Simulation summary

BEEF-vdW predicts that Ru4IrCo intermetallic (P3m1, no. 156) (-2.4% uniaxial strain parallel to [11-20]) has an average volume per atom of 13.4 Å3/atom.